Calculated properties

formula; space group; system; functional; result
Co20Al3B6; Fm-3m; N substituting for B, 1 in 6; OFR2; "mean density of states in a window of roughly ±0.4 eV centred on E_F 0.940 states/eV per atom; electron spin polarization in an energy window around E_F -40.15 %; total spin magnetic moment of the cell 17.74 μB; largest atomic spin magnetic moment 1.239 μB"
TiMo3S2Se6; P3m1; Ta substituting for Mo (site 2 of 3), 1 in 12; r2SCAN meta-GGA; mean density of states in a window of roughly ±0.4 eV centred on E_F 0.208 states/eV per atom